[HSE06] Pd1 Sc2 Zr1(110) surface (space group #123), thickness t = 7.0 Å: work function = 3.34 eV